Calculated properties

## PtTiGe (P-6m2)
LDA results
N(E) within ~0.2 eV of EF: 0.541 states/eV per atom
Fermi velocity averaged over the Fermi surface: 2.798 10⁵ m/s
Drude plasma energy ħω_p averaged over directions: 2.827 eV
basal-plane Drude plasma energy ħω_p: 2.437 eV
Drude plasma energy ħω_p along the c axis: 3.478 eV
⟨ρλ⟩ (orientational average): 20.22 10⁻¹⁶ Ω m²

## Pt8MoCrV2 (Fmmm)
LDA results
remark: not the ground state; doubtful: it includes the strain energy of another functional's geometry
ΔEf: -0.41 eV/atom

## InAu3Sc4 (R-3m), +1% biaxial strain in the (10-10) plane
r2SCAN results
strain perpendicular to the (10-10) plane: -0.941 %

## RbCa2Cl5 (Immm), +2.4% shear strain between [010] and [100]
mBEEF results
computed smallest valence-to-conduction band gap at the same k-point: 5.799 eV

## BiLuRa2O6 (Fm-3m)
r2SCAN results
remark: doubtful
harmonic average of the effective mass of holes over crystal directions: 1.070 m_e

## Cu3AsS4 (P-43m), +2.4% biaxial strain in the (001) plane
rMS-RPBEl results
N(E) within ~0.2 eV of EF: 0.347 states/eV per atom
elastic strain energy: 5.768 meV per atom
⟨σ∥⟩ (tension positive): 2.269 GPa

## MoN (P63/mmc)
HSE06 results
softest optical mode frequency at q = 0 (negative if unstable): 122.5 cm⁻¹

## ZnGeO3 (R32)
PBEsol results
softest optical mode frequency at q = 0 (negative if unstable): 93.75 cm⁻¹
average lattice thermal conductivity at 300 K: 6.940 W/m·K
phonon thermal conductivity perpendicular to the c-axis at 300 K: 6.120 W/m·K
κl,avg (300 K, no isotope scattering): 7.050 W/m·K

## ZnScInO4 (R3m), on the lattice of InGaZnO4
r2SCAN results
⟨dNN⟩: 1.980 Å
average distance from the Sc site to its 5 nearest neighbors: 1.980 Å

## TiSr2GeO6 (Fm-3m)
HSE06 results
density ρ: 5.732 g/cc
⟨dNN⟩: 2.065 Å
unit-cell parameter a: 7.685 Å
average distance from the Ge site to its 6 nearest neighbors: 1.895 Å

## FeTi4 (I4/m), +1.6% biaxial strain in the (001) plane, other dimensions held
MACE-MPA-0 (machine-learned potential) results
softest optical mode frequency at q = 0 (negative if unstable): 80.27 cm⁻¹

## Cd4STeSe2 (Pc)
HSE06 results
mean interatomic distance between selenium and its 4 nearest neighbouring atoms: 2.667 Å
mean interatomic distance between tellurium and its 4 nearest neighbouring atoms: 2.821 Å

## Ga2NAs (R3m)
rSCAN results
N(E) within ~0.2 eV of EF: 0.118 states/eV per atom

## Al2RuTi (P-6m2)
PBEsol results
computed electronic band gap: 0.00 eV

## BiIn2Pt4Ti4Sb (I-4)
HSE06 results
computed electronic band gap: 1.24 eV

## B11 TiAg (P4/nmm), +1.6% uniaxial strain along [110]
HSE06 results
computed electronic band gap: 0.00 eV